DFT results

TaN(001)/a-HfO2/TaN(001) stack with 4.8 extra O atoms per nm², Ta atom (bonded to 5 N at 2.21 to 2.26 Å and 1 Ta at 2.87 Å; 3.0 Å from the defect's centre; 2.1 Å into the electrode from the electrode's outer plane) at O on N's site (0.9 Å outside the electrode's outer plane) in a stack
functional: PBEsol ΔSCF on r2SCAN geometries
remark: atoms' shifts narrowly missed their lab check; one small model of the interface; the stack has a lower, rebuilt form
Ta 4f binding-energy shift from gaseous TaF5 (Fermi-level reference for the solid, vacuum-level reference for the gas): -11.67 eV
Ta 4f CLS vs. the average BE in the defect-free electrode interior: -0.28 eV
initial-state (IS) core-level shift ΔEIS of Ta 4f, with the mean binding energy inside the electrode of the defect-free system taken as zero: -0.33 eV
Ta 4f BE shift due to core-hole screening, relative to the mean line inside the electrode with the defect absent: 0.05 eV

amorphous Ta2O5 between TiN(001) electrodes, Ta atom (bonded to 4 O at 1.88 to 2.01 Å and 1 N at 2.15 Å; 2.3 Å into the amorphous Ta2O5 from the electrode's outer plane) in a stack
functional: r2SCAN ΔSCF
remark: atoms' shifts narrowly missed their lab check; one small model of the interface; a final state screened by an electron from the metal, up to 1 eV under the poorly screened one; the oxide's binding energies are probably too high
Ta 4f binding-energy shift from gaseous TaF5 (Fermi-level reference for the solid, vacuum-level reference for the gas): -10.59 eV